First-principles data

Formula & Case & Theory & Remark & Result \\
\hline
fcc Cu bicrystal with substitutional Ta at its Σ5 (210)[001] symmetric tilt boundary & one Ta atom per 0.14 nm² of boundary, pulled along its normal at 0 K with the lateral lattice held, 30-site bicrystal 3.6 Å across at its narrowest with boundaries 12 Å apart, strain counted from the clean bicrystal's length, tension positive & RPBE & - & normal stress σn (ε = 0%) -4.0 GPa; normal stress σn (ε = 3%) 1.4 GPa; normal stress σn (ε = 6%) 5.9 GPa; normal stress σn (ε = 9%) 9.5 GPa; normal stress σn (ε = 12%) 12.2 GPa; normal stress σn (ε = 15%) 14.1 GPa \\
Σ5 (310)[001] symmetric tilt grain boundary in CsCl-type NiAl & pulled along its normal at 0 K with the lateral lattice held, 112-site bicrystal 5.7 Å across at its narrowest with boundaries 13 Å apart, 450 eV cutoff, strain counted from the clean bicrystal's length, tension positive & RPBE & not fully relaxed & normal stress σn (ε = 18%) 12.3 GPa; normal stress σn (ε = 21%) 12.2 GPa; normal stress σn (ε = 24%) 11.3 GPa \\